crystal	method	remark	result
AlInAs2 (100) [P-4m2] [zincblende (110)]/MgF2 (110) [P4_2/mnm]	r²SCAN+rVV10	-	ideal work of separation (W_sep) 0.451 J m⁻²; shortest distance across the interface 1.87 angstrom; interface dipole 0.413 eV
P63/mmc Hf(0001) on I4/mmm Ba2HfS4(110), fit 2	r²SCAN+rVV10	this method failed a lab check: work of separation	ideal work of separation (W_sep) 2.02 J m⁻²
Cu2CdSiTe4 (001) [I-42m]/LiF (100) [Fm-3m]	r²SCAN+rVV10	-	ideal work of separation (W_sep) 0.244 J m⁻²; shortest distance across the interface 2.61 angstrom; interface dipole 0.582 eV
LiTa3O8 (110) [C2/c]/KI (100) [Fm-3m]	r²SCAN+rVV10	-	ideal work of separation (W_sep) 0.362 J m⁻²; shortest distance across the interface 2.59 angstrom; interface dipole 0.122 eV
Ta2N (0001) [P-31m]/Rh2P (111) [Fm-3m]	r²SCAN+rVV10	-	ideal work of separation (W_sep) 4.21 J m⁻²; shortest distance across the interface 2.44 angstrom; contact potential difference Φ(Ta2N) − Φ(Rh2P) 0.402 eV
W2C (101) [Pbcn]/Cu (111) [Fm-3m], coincidence cell 4	r²SCAN+rVV10	-	ideal work of separation (W_sep) 3.65 J m⁻²; shortest distance across the interface 1.95 angstrom; contact potential difference Φ(W2C) − Φ(Cu) -0.653 eV
Fm-3m Al(100) on Fd-3m YRh2(100)	r²SCAN+rVV10	-	ideal work of separation (W_sep) 3.96 J m⁻²; shortest distance across the interface 2.32 angstrom; contact potential difference Φ(Al) − Φ(YRh2) -0.0712 eV
Ni (111)/Sr2TiO4 (001) interface	r²SCAN+rVV10	this method failed a lab check: a work of adhesion's change between two substrates	separation work 1.14 J m⁻²; min(W_sep, 2γ_metal) 1.14 J m⁻²; wetting angle θ 123 °
W (110) [Im-3m]/NbGe2 (10-10) [P6_222]	r²SCAN+rVV10	-	ideal work of separation (W_sep) 4.01 J m⁻²; shortest distance across the interface 2.52 angstrom; contact potential difference Φ(W) − Φ(NbGe2) 0.974 eV
P21/c MoO2(10-1) on Pnma Co2Si(001)	r²SCAN+rVV10	-	ideal work of separation (W_sep) 2.11 J m⁻²; shortest distance across the interface 1.74 angstrom; contact potential difference Φ(MoO2) − Φ(Co2Si) 1.35 eV
Pm-3m LaPd3(110) on Pnma TiSi(110)	r²SCAN+rVV10	-	ideal work of separation (W_sep) 3.51 J m⁻²; shortest distance across the interface 2.27 angstrom; contact potential difference Φ(LaPd3) − Φ(TiSi) -0.169 eV
C2/c CaGa4O7(20-1) on P63/mmc MoSe2(0001)	r²SCAN+rVV10	-	ideal work of separation (W_sep) 0.389 J m⁻²; shortest distance across the interface 2.93 angstrom; interface dipole 0.373 eV
P4/mmm FePt(001) on Pm-3m RuAl(100)	r²SCAN+rVV10	-	ideal work of separation (W_sep) 5.18 J m⁻²; shortest distance across the interface 2.41 angstrom; contact potential difference Φ(FePt) − Φ(RuAl) 0.00999 eV
Fm-3m Cu(100) on Fd-3m Gd2Ti2O7(100)	r²SCAN+rVV10	this method failed a lab check: work of separation	ideal work of separation (W_sep) 0.893 J m⁻²
InN (0001)A [P6_3mc]/RbNdO2 (0001) [R-3m]	r²SCAN+rVV10	-	ideal work of separation (W_sep) 0.460 J m⁻²; shortest distance across the interface 3.04 angstrom; interface dipole 2.80 eV
InNbO4 (11-1) [P2/c]/BaNb2O6 (001) [C222_1]	r²SCAN+rVV10	-	ideal work of separation (W_sep) 1.49 J m⁻²; shortest distance across the interface 1.92 angstrom; interface dipole 0.562 eV
Pt (110) [Fm-3m]/PtIn2 (110) [Fm-3m], coincidence cell 2	r²SCAN+rVV10	-	ideal work of separation (W_sep) 3.28 J m⁻²; shortest distance across the interface 2.60 angstrom; contact potential difference Φ(Pt) − Φ(PtIn2) 0.974 eV
In (101) [I4/mmm]/Co2FeGa (100) [Fm-3m], coincidence cell 2	r²SCAN+rVV10	-	ideal work of separation (W_sep) 2.78 J m⁻²; shortest distance across the interface 2.57 angstrom; contact potential difference Φ(In) − Φ(Co2FeGa) -0.190 eV
Im-3m V(110) on R-3m Bi(01-12), fit 3	r²SCAN+rVV10	-	ideal work of separation (W_sep) 2.51 J m⁻²; shortest distance across the interface 2.68 angstrom; contact potential difference Φ(V) − Φ(Bi) 1.14 eV
Mg (10-10) [P6_3/mmc]/As2Te3 (100) [C2/m]	r²SCAN+rVV10	this method failed a lab check: work of separation	ideal work of separation (W_sep) 1.21 J m⁻²
Imma Ca3GeO(121) on Ia-3 AgSbF6(110)	r²SCAN+rVV10	-	ideal work of separation (W_sep) 4.08 J m⁻²; shortest distance across the interface 2.16 angstrom; interface dipole -3.73 eV
Ti4O5 (100) [I4/m]/Co2FeSi (111) [Fm-3m]	r²SCAN+rVV10	-	ideal work of separation (W_sep) 4.02 J m⁻²; shortest distance across the interface 1.96 angstrom; contact potential difference Φ(Ti4O5) − Φ(Co2FeSi) -1.68 eV
CuScS2 (11-20) [P3m1]/WSe2 (0001) [P6_3/mmc]	r²SCAN+rVV10	-	ideal work of separation (W_sep) 0.378 J m⁻²; shortest distance across the interface 3.16 angstrom; interface dipole 0.282 eV
Au (100) [Fm-3m]/ZrGe (001) [Pnma]	r²SCAN+rVV10	-	ideal work of separation (W_sep) 2.44 J m⁻²; shortest distance across the interface 2.54 angstrom; contact potential difference Φ(Au) − Φ(ZrGe) 1.36 eV